Calculated properties

Crystal	Space group	Functional	Hole mass (at 5° from a) [m_e]	Hole mass (along b) [m_e]	Hole mass (at 5° from the normal to the ab plane) [m_e]
CuSe2Br	P21/c, no. 14	r2SCAN+rVV10	0.92	1.6	7.2